DFT results

## monoclinic ZrO2 (P21/c), O self-interstitial, defect charge 0, O site with CN = 3, C1 point symmetry
HSE06 at r2SCAN's lattice results
length of the defect's O-O bond: 1.446 Å

## single gas-phase pair of neutral Ru and Cs atoms, lowest-energy state found, with respect to the isolated atoms
scalar-relativistic r2SCAN results
remark: not checked against measurements
interaction energy at a separation of 0.35 Å: 8994.3 eV
interaction energy at a separation of 0.4 Å: 6216.1 eV
interaction energy at a separation of 0.45 Å: 4492.6 eV
interaction energy at a separation of 0.5 Å: 3334.9 eV
interaction energy at a separation of 0.6 Å: 1896.9 eV
interaction energy at a separation of 0.7 Å: 1097.3 eV

## the gas-phase reaction SiF3(OH) → SiF3 + OH
PBE0-D3(BJ) results
remark: not checked against measurements
ΔH_diss(298 K) of the bond: 555.8 kJ mol⁻¹
reaction entropy at 298 K and 1 bar: 151 J/(mol K)

## Si (Fd-3m), recoiling Si atom, bonded to 4 Si, 144-atom cell at 0 K, kicked about 3° off [-2-1-1], 59° from pointing at a bonded neighbour, on a line that passes 0.8 Å from the Si atom 4.4 Å ahead, one trajectory after a recoil of 11.9 eV
r2SCAN molecular dynamics results
kinetic energy of the primary knock-on atom at 38.44 fs: 2.71 eV
kinetic energy of the primary knock-on atom at 57.99 fs: 1.08 eV
kinetic energy of the primary knock-on atom at 81.61 fs: 0.19 eV

## oxygen vacancy in amorphous gallium–zinc oxide (Ga:Zn atomic ratio 2:1), 168-atom cell, configuration 8
HISS + transition-state theory with r2SCAN prefactors results
remark: a learned potential made the glass; not checked against measurements; corrected for the glass's own relaxation
log₁₀ D_eff (cm² s⁻¹) at 100 °C, accounting for trapping in charge state 0, with the Fermi level at the conduction-band minimum: -46.5
log₁₀ D_eff (cm² s⁻¹) at 200 °C, accounting for trapping in charge state 0, with the Fermi level at the conduction-band minimum: -36.8
log₁₀ D_eff (cm² s⁻¹) at 300 °C, accounting for trapping in charge state 0, with the Fermi level at the conduction-band minimum: -30.5
log₁₀ D_eff (cm² s⁻¹) at 400 °C, accounting for trapping in charge state 0, with the Fermi level at the conduction-band minimum: -26.1

## single gas-phase pair of neutral C and Ba atoms, different orbitals for different spins, lowest state found
scalar-relativistic r2SCAN results
mean-square total spin ⟨S²⟩ at a distance of 1.6 Å: 0.00
mean-square total spin ⟨S²⟩ at a distance of 1.8 Å: 0.00
mean-square total spin ⟨S²⟩ at a distance of 2 Å: 2.01

## substrate-free HfO2 film with a thickness of 6 cation layers, cut parallel to the (100) plane of the polar Pca21 crystal, c as the polar axis, uptake of 3 H2O per surface in a 25 Å² cell
HSE06 on r2SCAN+rVV10 geometries results
remark: not checked against measurements; some molecules are loosely bound and turn easily; sensitive to the arrangement of H
absolute vacuum-level difference between the two surfaces: 0.04 eV
ΔIP vs. bare film (bulk VBM reference, mean of both surfaces): -1.61 eV

## amorphous indium gallium zinc oxide with an atomic ratio of In:Ga:Zn = 1:1:2, In atom (bonded to 5 O at 2.04 to 2.23 Å), no defects, quench #6
r2SCAN results
remark: such values missed their lab check, which had only other elements; a learned potential made the glass
C_Q(¹¹⁵In): -228 MHz
quadrupole asymmetry parameter η: 0.82

## H3O⁺-mediated hydrolysis of the Si–C bond of the SiC or SiCO model cluster Si(CH2SiH3)2(OH)-CH2SiH3 in water, 3 additional explicit water molecules, 1 M etchant, dissociative pathway
B3LYP-D4/C-PCM results
remark: this method missed its lab check; probably too high, as the hydronium must stay beside the bond
G(top) − G(bottom) at 25 °C for the two points that set the ωB97M-V barrier: 157.5 kJ mol⁻¹

## gaseous Co(SiH3)(CO)3⁻, doublet, anion of: tricarbonyl(silyl)cobalt
ωB97X-D3(BJ) results
vibrational zero-point energy: 1.336 eV

## monoclinic HfZrO4 (Pc), Cu incorporated on the Hf sublattice, polar orthorhombic phase, Hf and Zr in alternate (001) planes, charge -2, spin 1/2, about C1 symmetry, nucleus: O with 1 Hf at 2.11 Å, 2 Zr at 2.12 to 2.21 Å and 1 Cu at 2.19 Å, 2.19 Å from the atom with the most spin
r2SCAN on HSE06 geometries results
remark: in a test radical the isotropic part was over 25% off the all-electron value
Fermi contact hyperfine coupling a_iso of ¹⁷O: -29.7 MHz
anisotropic ¹⁷O hyperfine coupling constant b (A∥ = a + 2b): -10.3 MHz

## amorphous indium gallium zinc oxide with an atomic ratio of In:Ga:Zn = 1:4:1, O atom (bonded to 1 In, 2 Ga and 1 Zn; 2.63 Å from the defect) at an O vacancy (charge 0; the missing O was bonded to 1 In and 2 Ga; nearest metals Ga at 1.6 Å, Ga at 1.7 Å, In at 2.0 Å, Ga at 3.0 Å and Ga at 3.3 Å)
HSE06 on r2SCAN geometries results
remark: such values missed their lab check; a learned potential made the glass
C_Q (e²qQ/h) of ¹⁷O: -2.87 MHz

## C adatom on hcp Ru(0001), one per simulation cell, slab cell with in-plane area A = 101 Å^2
LAK + Boltzmann transport results
remark: the same calculation in r2SCAN missed its lab check
surface diffuseness 1 − p (0 = fully specular): 0.410
(ρ − ρ_bulk)·d per surface of a thick film: 2.94 μΩ cm nm
diffuse electron scattering cross section per defect: 37.9 Å²
increase in ρt over the clean surface, normalized to 1 defect per nm²: 2.72 μΩ cm nm

## homogeneous gas reaction SiHCl3 + NH2 → SiCl3 + NH3 (abstraction route)
transition-state theory with Eckart tunneling on PW6B95-D3(BJ)//ωB97X-D3(BJ) results
log10 rate constant (cm3 molecule-1 s-1, 100 °C, high-P limit): -13.4
log10 rate constant (cm3 molecule-1 s-1, 200 °C, high-P limit): -13.2
log10 rate constant (cm3 molecule-1 s-1, 300 °C, high-P limit): -13.1
log10 rate constant (cm3 molecule-1 s-1, 400 °C, high-P limit): -12.9

## reaction Hdmap* → dmap* + H* on Ni(111), Hdmap: 1-dimethylamino-2-propanol, dmap: 1-dimethylamino-2-propoxide
rev-vdW-DF2 results
remark: this method missed its lab check
activation energy from the adsorbed reactant: 0.64 eV
E_TS relative to the gas-phase reactant: -0.45 eV

## Ru adatom on free-standing monolayer h-BN
HSE06 results
remark: such values missed their lab check
(+/0) defect level above the top of the valence band: 1.33 eV
ε(+1/0) vs. vacuum: -5.24 eV
(0/-) defect level above the top of the valence band: 4.93 eV
ε(0/-1) vs. vacuum: -1.64 eV

## H-loss channel forming AsH(NCO)⁻ in DEA to gaseous AsH2(NCO)
PBE0-D3(BJ)//ωB97X-D3(BJ) results
remark: not checked against measurements
thermochemical threshold at 0 K: 1.24 eV

## rutile TiO2 with 1 substitutional Mg_Ti and 1 interstitial Mg in 8 formula units, stress-free P1 phase, most stable arrangement tested, ideal rutile frame with a ≤ b, single-domain state at fixed strain and 0 K
r2SCAN+rVV10 with PBEsol's Born charges and ε∞ results
remark: this method missed its lab check; undoped rutile TiO2 comes out much too soft
average total (electronic + ionic) dielectric constant: 40.8
a-axis static dielectric constant: 29.7
static relative permittivity along the b axis: 31.3
ε_c(0): 61.5

## an interstitial N2 molecule in amorphous In-Ga-Zn oxide (In:Ga:Zn = 2:2:1), at a site beside a void where it rests at charge 0 as an N2 molecule, with N bonded to In at 2.61 Å, and N bonded to no metal, Fermi level at the conduction band minimum, against N2 gas
HSE06 results
remark: a learned potential made the glass; not checked against measurements; without dispersion; one site in one model
formation energy in charge state 0: 1.84 eV

## gaseous BO(OH), name: hydroxooxoboron
B2GP-PLYP-D3(BJ)//ωB97X-D3(BJ) results
remark: not checked against measurements
IE_v: 12.47 eV
IP_ad: 11.96 eV

## removal of one neutral chlorine atom from InCl(OH)⁺ in vacuum to leave In(OH)⁺
ωB97M-V//ωB97X-D3(BJ) results
remark: not checked against measurements
0 K dissociation energy: 3.20 eV

## ligand redistribution WF6(g) + Al(C2H5)3(g) → W(C2H5)F5(g) + Al(C2H5)2F(g)
ωB97X-D3(BJ) results
activation entropy at 298 K and 1 bar relative to the separated reactants on the singlet surface: -179.7 J/(mol K)
ΔZPVE from the separated reactants to the singlet TS: 7.5 kJ mol⁻¹

## H_i in a-Ga-Zn-O (Ga:Zn = 1:1), E_F at CBM, ½H2 as reference state, 162-atom structure no. 5
HISS results
remark: a learned potential made the glass; the activation energy is too high, to judge by measurements
ΔE_f(min) + ΔE_m(long-range) for charge state +1: 1.26 eV

## AlH2(iPr-amd) adsorbed on Al/Co-terminated CoAl(110), iPr-amd: N,N'-diisopropylacetamidinate
optB88-vdW//rev-vdW-DF2 results
remark: the same calculation in rev-vdW-DF2 missed its lab check
E_ad (negative = bound): -3.86 eV
reaction energy to form it from solid aluminum and gaseous CH4, NH3 and H2: 2.08 eV

## gaseous AsMe2(NCO), name: (isocyanato)dimethylarsine
CCSD(T)//ωB97X-D3(BJ) results
remark: not checked against measurements
IE_v: 9.24 eV
IP_ad: 8.67 eV
adiabatic electron affinity for forming the anion as weakly bound fragments: 0.42 eV
VDE (anion optimizes to a loose complex of fragments): 2.93 eV

## the reaction Al(C2H5)2(acac)* → Al(C2H5)(acac)* + C2H5* on Al/Sc-terminated Al3Sc(111), acac: acetylacetonate
RPBE//rev-vdW-DF2 results
remark: this method puts whole depositions too far uphill
reaction energy at infinite separation of the adsorbed species: -0.28 eV

## dissociative electron capture by gaseous PtOF to give PtF + O⁻
B2GP-PLYP-D3(BJ)//ωB97X-D3(BJ) results
remark: not checked against measurements; a ground state's spin is unsure
thermochemical threshold at 0 K: 2.96 eV

## rock-salt SnAs, geometry optimized at the r²SCAN level
LAK + Boltzmann transport with a constant relaxation time results
remark: the same calculation in r2SCAN missed its lab check on Hall coefficients for a constant mean free path
ordinary low-field Hall coefficient R_H at 295 K (negative for electrons): -2.02 ×10⁻¹⁰ m³/C

## layered hexagonal GaN doped with 33.3 cat% Er, held flat, zero external stress, random alloy modelled by one Ga32Er16N48 SQS
r2SCAN+rVV10 results
remark: not checked against measurements
unit-cell edge length a: 3.525 Å
c-axis lattice constant: 4.762 Å

## bare Co(0001) surface, reaction MoCl5 → MoCl4* + Cl* at a full inhibitor layer of acetylacetone (enol) (bound by Hacac → C5H7O2* + ½ H2; 2.7 per nm²), 10 Pa gas pressure, 1.47 nm² cell
transition-state theory on rev-vdW-DF2//r2SCAN+rVV10 results
remark: not checked against measurements; each molecule is taken to wait as the bound ion; from a constrained structure, not a true saddle; the adsorbed precursor is ionized, so this holds only at about one per cell; the top may be a constrained point on the way into the layer; with estimated vibrations
Arrhenius activation energy of the reaction from the adsorbed state at 400 °C: 0.55 eV
log10 of the rate constant from the adsorbed state in s⁻¹ at 400 °C: 8.0
log10 of the one-way (forward) rate per site in s⁻¹ at 400 °C, with no reverse reaction: 2.9

## silanol-terminated SiO2 (α-cristobalite, (101) face) with 4.9 single ≡Si–OH sites per nm², N atom (in C8H19HfN2; bonded to 2 C and Hf) of the adsorbed product of the step O-Hf(NEt2)3* → O-Hf(NEt2)(NEtCHMe)* + HNEt2 (earlier: Hf(NEt2)4 binds at O-H and loses NEt2 as HNEt2), surface coverage 0.61 nm⁻²
r2SCAN ΔSCF on r2SCAN+rVV10 geometries results
remark: not checked against measurements; the product may have lower forms
core-level N 1s binding-energy shift (relative to N bonded to 2 C and Hf in gaseous Hf(NEt2)4): -0.13 eV
initial-state part of the N 1s shift (relative to N bonded to 2 C and Hf in gaseous Hf(NEt2)4): 0.34 eV
final-state (screening) part of the N 1s shift (relative to N bonded to 2 C and Hf in gaseous Hf(NEt2)4): -0.47 eV

## dissociative electron ionisation of an isolated LuOF molecule giving neutral LuF, O⁺ and 2 outgoing electrons
ωB97M-V//ωB97X-D3(BJ) results
remark: not checked against measurements
thermochemical threshold at 0 K: 18.74 eV